Computed values

γ-InSe:Si (R3m) with 3.12% of In replaced by Si (5.3 × 10^20 cm^-3), bulk layered crystal, periodic array of neutral dopants, site beside 3 Se and 1 In (in its layer's upper half, along z), at the undoped r2SCAN+rVV10 lattice, a competing form, moved to the site beside 3 Se and 1 In (in its layer's lower half, along z), site symmetry 3m; r2SCAN+rVV10 (remark: not checked against measurements); energy referenced to the most stable defect geometry with local symmetry 3m 0.02 eV; average Si nearest-neighbor distance 2.425 angstrom; shortest distance from Si to an atom in its first coordination shell 2.345 angstrom; maximum nearest-neighbor (NN) distance d_max of Si 2.664 angstrom; Si offset from the regular lattice position 0.02 angstrom
4H polytype of SiC (P6₃mc) with manganese substituted for 2.78% of its silicon atoms (1.3×10²¹ dopants per cm³), periodic array of neutral dopants, site beside 4 C (quasi-cubic), at the undoped r2SCAN lattice, lowest competing form, moved to the site beside 4 C (hexagonal), site symmetry 3m; DFT (r2SCAN) (remark: not checked against measurements); energy referenced to the most stable defect geometry with local symmetry 3m 0.03 eV; average Mn nearest-neighbor distance 1.960 angstrom; shortest distance from Mn to an atom in its first coordination shell 1.954 angstrom; maximum nearest-neighbor (NN) distance d_max of Mn 1.962 angstrom; Mn offset from the regular lattice position 0.01 angstrom; M_tot per dopant 3 μ_B